First-principles data

adsorbed PH$_{3}$ on clean TiC(100), coverage 0.82 per nm², intact by r2SCAN+rVV10 (remark: this method missed its lab check; at best metastable, as a reacted form is lower in r2SCAN+rVV10) → E$_{slab}$+ads − E$_{slab}$ − E$_{ads}$,free -0.70 eV